Simulation summary

Calculations on the carbon–nitrogen complex (C_{O}–N_{O}) in corundum (aluminum oxide) (charge +2, spin 1/2, about C1 symmetry, nucleus: O with 1 C at 1.49 Å and 3 Al at 1.87 to 2.09 Å, 1.49 Å from the atom with the most spin) with PBEsol on HSE06 geometries yield a ¹⁷O A_iso of -2.73 MHz, a uniaxial hyperfine constant b of the oxygen-17 nucleus (A∥ = a + 2b) of -9.85 MHz, a ¹⁷O nuclear quadrupole coupling e²Qq/h of -7.21 MHz and a Voronoi spin population of the atom of 0.054 electrons.
With PBE0-D3(BJ), we obtain for gaseous TaCl4(NHEt) a r_min(Ta–Cl), centre to ligand of 2.292 Å, a longest Ta–Cl coordination distance at the Ta center of 2.330 Å, a distance from the central Ta to the ligand N atom of 1.929 Å, an intrinsic atomic orbital partial charge on the central tantalum of 1.39 e and a q_Bader(Ta), central atom of 2.64 e.
With rev-vdW-DF2//r2SCAN+rVV10, we obtain for a full inhibitor layer of butylamine (bound by BuNH2 → C4H10N* + ½ H2) on bare TiN(100) (1.78 nm² cell, 5.6 molecules per nm²) (remark: r2SCAN+rVV10 missed its lab check on layers' densities and losses) a mean ΔE_rxn per molecule of -0.80 eV and an energy change on re-adsorption of the most loosely bound inhibitor molecule of -0.92 eV.
With r2SCAN + Landauer transport, we obtain for an O interstitial at the Σ3 (112)[1-10] symmetric tilt grain boundary of CsCl-type RuAl (boundary loaded with 1.15 solute atoms per nm²) (remark: this method missed its lab check on pure metals' clean boundaries) an excess specific resistance relative to the clean boundary of 0.118 fΩ m², an areal resistance of 0.773 fΩ m², a mean electron reflectivity of 51.3 % and an area-normalized Landauer conductance of 0.6638 ×10¹⁵ S/m².